Calculated properties

Formula, Case, Method, Remark, Arithmetic mean of the S-Ti ICOHP over added S atoms bonded to 2 Ti [eV], "ICOBI bond index of the S–Ti bonds, averaged over added S with Ti coordination number 2"
"initially bare anatase TiO2(101), after replacing 1.7 O per nm² by S", 1.16 nm² cell, r²SCAN+rVV10, from a provisional projection, -4.29, 1.03